Computed values

PBEsol + non-self-consistent spin-orbit coupling on rescaled r2SCAN geometries predicts that a free-standing 0.8 nm thick (0001) film of MoP (space group P-6m2) (5 atomic layers, both faces Mo-terminated, with 5.5 N atoms/nm² adsorbed in an ordered layer on the top face, 300 K, current along [11-20]) (remark: not checked against measurements; for the clean film: functionals differ widely on its moments) has a ballistic conductance normalised by that of the bare film for the same transport direction of 0.424. ωB97M-V//ωB97X-D3(BJ) gives the gas-phase dissociation AlMe(OMe)⁻ → Al(OMe) + CH3⁻ (remark: not checked against measurements) a reaction energy for dissociation at 0 K of 2.34 eV. B2GP-PLYP-D3(BJ)//ωB97X-D3(BJ) gives the gas-phase dissociative electron attachment e⁻ + BMe2(PH3) → BMe(PH3)⁻ + CH3 (remark: not checked against measurements) a reaction threshold energy from thermochemistry at 0 K of 3.66 eV. LDA predicts that Ce-doped polar orthorhombic Hf0.5Zr0.5O2 (Pca2₁) with Ce on 6.25% of cation sites ((111) layer strained biaxially by -2%, random alloy modelled by a single Hf15Zr15Ce2O64 SQS, no domain walls, long axis as 1 and polarization direction as 3, fluorite taken as the nonpolar reference) (remark: not checked against measurements) has an elastic modulus C44 of 89 GPa, an elastic modulus C55 of 98 GPa and an elastic modulus C66 of 136 GPa. r2SCAN+rVV10 predicts that initially clean beta-Si3N4(10-10) with 3 O substituted for 2 N at each of 0.8 × 10¹⁴ sites/cm² (lateral cell area of 1.32 nm²) (remark: a rebuilt layer, which a real surface needn't reach) has a broken back-bond count per simulation cell of 3. r2SCAN+rVV10 gives the reaction Si-H + H2O → Si-OH + H2 of one molecule with one Si-H bond in hydrogenated amorphous silicon nitride (SiN:H) with 20% H (modelled as Si44N62H26) (at one 1.48 Å bond picked for a low product, with the attacked Si bonded to 1 H and 3 N, and the leaving H to 1 Si) (remark: not checked against measurements; the glass is a bond-switching model) a ΔE(free molecule + empty glass → pre-reaction complex) of -0.70 eV. r2SCAN with semicore states gives an O atom (bonded to 1 In, 1 Ga and 2 Zn at 1.97 to 2.23 Å) in amorphous InGaZnO4 of low density (4.75 g/cm³) (defect-free, quenched sample 5) (remark: such values missed their lab check; a learned potential made the glass) a ¹⁷O QCC (C_Q) of -2.11 MHz. r2SCAN on rescaled RPBE geometries predicts that the N–vacancy complex in Co (cobalt) (space group P63/mmc, No. 194) (ferromagnetic, N coordinated by 5 Co, including the vacancy formation energy, referenced to NH3 with H2 released) (remark: not checked against measurements; this functional tends to overestimate metals' moments) has an energy of solution ΔE_sol (ZPE not included) of 3.03 eV and a heat of solution with the ZPE correction calculated in RPBE of 2.61 eV. LDA gives (Ca, Zr)-codoped w-AlN with Ca on 16.7% and Zr on 16.7% of cation sites (zero external stress, random alloy modelled by one Al32Ca8Zr8N48 SQS, no domain walls) (remark: not checked against measurements) an elastic modulus C11 of 265 GPa, an elastic modulus C12 of 138 GPa, an elastic modulus C13 of 123 GPa, an elastic modulus C33 of 207 GPa and an elastic modulus C44 of 78 GPa. r2SCAN+rVV10 gives EtI adsorbed on amorphous SiO2 with 4.1 F per nm² (coverage 0.69 per nm², intact) (remark: one small patch, and a learned potential made the glass; the surface is metastable, as it has a lower form) a net Bader charge of the adsorbate of 0.04 e and a vacuum level shift upon adsorption of 0.02 eV. scalar-relativistic PBE0 predicts that a neutral N atom interacting with a neutral Ti atom in vacuum (lowest state found, head-on (180° c.m. scattering), c.m. energies) (remark: not checked against measurements) has an apsis of the collision at 1 eV of 1.191 angstrom, an apsis of the collision at 3 eV of 1.150 angstrom, an apsis of the collision at 10 eV of 1.051 angstrom, an apsis of the collision at 30 eV of 0.908 angstrom, an apsis of the collision at 100 eV of 0.722 angstrom and an apsis of the collision at 300 eV of 0.542 angstrom. HSE06 on r2SCAN+rVV10 geometries predicts that the 180° polarization domain wall on the (010) plane of orthorhombic Hf0.5Zr0.5O2 (space group No. 29, Pca2_1) (with the tetragonal pattern kept and the polar layers shifted by half a cell, cations ordered in planes that alternate along c, at +2% biaxial strain across the polar axis) (remark: not checked against measurements) has a domain wall energy of 214.7 mJ/m². RPBE//rev-vdW-DF2 predicts that the surface reaction HCO_ads → CH_ads + O_ads on single-crystal Cu(111) (remark: not checked against measurements) has a surface reaction energy ΔE, each adsorbate in its own cell of 0.82 eV. r2SCAN gives a F interstitial defect (F_i) in Al3Ti (titanium trialuminide) (space group I4/mmm, No. 139) (tetragonal D0_22-ordered, space group I4/mmm (No. 139)) (remark: not checked against measurements) an E_f − E_f,min for F sites, Al-rich limit bounded by zero native defect formation energy of 1.10 eV, an E_f − E_f,min for F sites, Ti-rich limit bounded by zero native defect formation energy of 0.00 eV and an E_f − E_f,min for F sites at mid-range chemical potentials of 0.10 eV. RPBE//r2SCAN+rVV10 gives the reaction Ru(chd)(CO)3 → C9H7O3Ru* + H* (by C-H scission, on the surface's metal atoms; Ru(chd)(CO)3 = tricarbonyl(1,3-cyclohexadiene)ruthenium) on clean TiN(100) (lateral cell area: 1.16 nm²) (remark: not checked against measurements) an energy of the adsorbed products relative to the separated reactants, with surface annealing of 1.05 eV. PBEsol gives the band of the bend of GeH bonded to three Ge (2 modes per cell) at the reacting site before the step GeH4(g) → GeH3* + H* (at two bonded surface atoms (bare Ge and bare Ge)) on otherwise H-terminated Ge(110) (lateral cell size 1.4 nm²) (remark: not checked against measurements) an infrared intensity I⊥ (per cell, field perpendicular to the surface plane) of 1.2 km/mol. HSE06 gives Mg2Hg (space group Pnma) (r2SCAN structure, axes b < a < c) a ⟨vF⟩ of 11.3 ×10⁵ m/s. scalar-relativistic r2SCAN gives an isolated pair of neutral Zn and Y atoms (lowest electronic state found, relative to the separate atoms) (remark: not checked against measurements) a potential energy of interaction with the atoms 1.2 Å apart of 55.07 eV, a potential energy of interaction with the atoms 1.3 Å apart of 36.80 eV, a potential energy of interaction with the atoms 1.4 Å apart of 24.88 eV, a potential energy of interaction with the atoms 1.5 Å apart of 17.03 eV, a potential energy of interaction with the atoms 1.6 Å apart of 11.74 eV and a potential energy of interaction with the atoms 1.8 Å apart of 5.579 eV. RPBE//r2SCAN+rVV10 predicts that the etch step Cl2(g) → Cl (on 1 Si) + Cl (on 2 Ni) (Cl2 breaking its Cl-Cl bond) on clean Pnma-NiSi(010) (shortest cell edge along b) (lateral cell area of 1.13 nm²) (remark: not checked against measurements; the surface is metastable, as it has a lower form) has a reaction energy ΔEr from the isolated reactants to the product of -3.39 eV. HSE06 on r2SCAN geometries gives an O atom (bonded to 1 In and 3 Zn at 1.99 to 2.09 Å) in amorphous In-Zn oxide (In:Zn = 1:5) (defect-free, quenched sample 2) (remark: such values missed their lab check; a learned potential made the glass) a ¹⁷O QCC (C_Q) of -3.18 MHz. transition-state theory on r2SCAN+rVV10 predicts that 2,2,6,6-tetramethyl-3,5-heptanedione (enol) adsorbed on bare Ru(0001) (1.57 nm² cell) has an Ea(molecular desorption, 250 °C) in the Arrhenius rate law of 2.54 eV, a log10 of the attempt frequency for molecular desorption in s⁻¹ at 250 °C of 20.3, a log10 of the rate coefficient for molecular desorption in s⁻¹ at 150 °C of -10.0, a log10 of the rate coefficient for molecular desorption in s⁻¹ at 250 °C of -4.2, a log10 of the rate coefficient for molecular desorption in s⁻¹ at 350 °C of -0.3 and a log10 of the rate coefficient for molecular desorption in s⁻¹ at 450 °C of 2.5. PBEsol gives a monolayer of SnSe isostructural with SnS (armchair strain: +4%, zigzag axis: fixed, ions relaxed, initial structure: polar) (remark: not checked against measurements) a computed VBM–CBM gap of 0.77 eV. r2SCAN on r2SCAN+rVV10 geometries gives reacted C2H4 (turned into C2H5 (with H from the slab, on Si)) on Si(100)-(2×1), with one H on each dimer atom (coverage 0.85 per nm²) (remark: other products may be lower) a vacuum-level shift upon adsorption (vs. the adsorbate-free surface) of -0.21 eV. rev-vdW-DF2 predicts that the reaction CH2C(O)CHC(CH2)O* → CH2C(O)CHC(CH)O* + H* on Mo(111) has a transition-state C–H bond length for the bond being broken of 1.63 angstrom, an imaginary frequency of the transition state (magnitude, rigid slab) of 1079 cm-1, a transition-state net Bader charge of the adsorbate of -2.10 e and a zero-point vibrational energy correction to the forward reaction barrier of -0.17 eV. r2SCAN+rVV10 gives HF adsorbed on hydroxylated monoclinic HfO2(-111), with 2.3 terminal OH, 2.3 bridging OH and 2.3 H2O per nm² (coverage 0.76 per nm², intact) (remark: not checked against measurements; at best metastable, as a reacted form is lower in r2SCAN+rVV10) an adsorption energy (negative if bound) of -0.81 eV. r2SCAN ΔSCF on r2SCAN+rVV10 geometries predicts that a surface Ge atom (bonded to H and 2 Ge, and to Sn of the adsorbate; 0.1 Å above the adsorbate-free surface's top heavy atom) beside reacted Sn(NMe2)4 (split into C6H18N3Sn (on Ge) and C2H6N (on Si)) on H-terminated Si0.5Ge0.5(100)-(2×1) (one H per dimer atom) (surface concentration Γ = 0.82 nm⁻²) (remark: its lab check passed, but had no case like this; one random arrangement of the alloy; a 3p hole stands in for the 3d one; other products may be lower) has a Ge 3d5/2 core-level binding energy (CLBE, from the surface's pre-adsorption vacuum level, aligned to one measured peak) of 33.84 eV, a binding energy offset of the germanium 3d5/2 photoemission peak from the substrate's own peak of 0.21 eV, an initial-state contribution to the Ge 3d5/2 core-level shift relative to the substrate peak of 0.10 eV and a ΔBE_final(Ge 3d5/2) vs. substrate peak of 0.11 eV. r2SCAN-D4/SMD//B3LYP-D4 with no outer waters predicts that the aqueous conversion of [Fe(CN)2(H2O)4] (octahedral, quintet, ligand bound by 2 C) to [Fe(CN)2(H2O)3] (trigonal bipyramidal, quintet, ligand bound by 2 C) (balanced by liquid water; ligand, in any protonation state: cyanide) (remark: not checked against measurements) has a ΔG°(25 °C) of -6.6 kJ/mol. r2SCAN+rVV10 predicts that the reaction H2(g) + C2H5* → H* + C2H6(g) (exchange with a surface group; the molecule's H atom bonds to the surface group's C atom, and the rest of the molecule stays on the surface) at a surface Ga atom on otherwise unpassivated GaN(11-20) surface (co-adsorbed H on an adjacent N, slab supercell with 1.14 nm² surface area per side) has a QTAIM (Bader) charge of the reacting Ga atom at the transition state of 1.61 e and a QTAIM (Bader) charge of the reacting C atom at the transition state of -0.38 e. detailed balance with unit sticking on rev-vdW-DF2 gives HI adsorbed on Si-terminated TaSi2(10-12) (remark: this method missed its lab check on binding energies) a log10 of the rate constant for desorption in s⁻¹ at 200 °C of 11.4, a log10 of the rate constant for desorption in s⁻¹ at 300 °C of 11.9 and a log10 of the rate constant for desorption in s⁻¹ at 400 °C of 12.3. rev-vdW-DF2 gives Al(N(CH3)2)2(iPr-amd) adsorbed on Al-terminated θ-CuAl2(001) (iPr-amd: N,N'-diisopropylacetamidinate) a d_min(Al_ads-Al_surf) of 2.96 angstrom, a nearest surface Al distance from adsorbate N of 2.03 angstrom, a d_Al–C of the adsorbed species of 2.42 angstrom, a longest carbon-carbon bond length in the adsorbate of 1.54 angstrom, a longest Al-N bond length in the adsorbate of 2.06 angstrom and a longest C-N bond length in the adsorbate of 1.49 angstrom. rev-vdW-DF2 predicts that TaI4 surface species on an Al3Ta(110) slab with aluminum termination has a d_min(Ta_ads-Ta_surf) of 2.70 angstrom, a nearest surface Al distance from adsorbate Ta of 2.93 angstrom, a nearest surface Al distance from adsorbate I of 2.73 angstrom and a longest Ta-I bond length in the adsorbate of 2.96 angstrom. HSE06 + transition-state theory with r2SCAN prefactors predicts that H interstitial in amorphous Ga-Zn-O (Ga:Zn = 1:1) (structure 3, 162 atoms per cell) (remark: a learned potential made the glass; the activation energy is too high, to judge by measurements; the highest saddle's energy is only estimated) has a log10 diffusion coefficient (cm²/s) of the defect with charge +1 at T = 100 °C of -18.3, a log10 diffusion coefficient (cm²/s) of the defect with charge +1 at T = 200 °C of -14.5, a log10 diffusion coefficient (cm²/s) of the defect with charge +1 at T = 300 °C of -12.0 and a log10 diffusion coefficient (cm²/s) of the defect with charge +1 at T = 400 °C of -10.3.